AgAlTeS (Cc) / r2SCAN+rVV10 / centre of gravity of the occupied Te 5p states with respect to the top of the valence band: -2.33 eV / 3p orbital population per S atom (occupied states): 4.8 / centre of gravity of the occupied S 3p states with respect to the top of the valence band: -3.66 eV